r2SCAN+rVV10 run on (101)-oriented alpha-cristobalite SiO₂ with 4.9 Q3 Si-OH surface sites per nm², band of the wag of CH2 bonded to C and Zn (mixed with the rock of CH3 bonded to C; one mode per cell) at the reacting site after the step O-SiMe3* + ZnEt2 → O-ZnEt* + SiMe3Et (earlier: SiMe3(NMe2) binds at O-H and loses NMe2 as HNMe2), 1.6 nm² per periodic cell (remark: such values missed their lab check in r2SCAN+rVV10; the product may have lower forms) finished: band position (harmonic approximation) = 1211 cm-1, harmonic wavenumber after deuteration (H → D) = 1003 cm-1